Calculated properties

formula  space group  functional  result
VLiO2  I41/a  HSE06  computed band-gap energy 2.7 eV
BiRhLi  F-43m  r2SCAN  calculated density 8.79 g cm⁻³; cohesive energy (E_coh) 3.35 eV atom⁻¹; total DOS at the Fermi energy 0.61 per eV per atom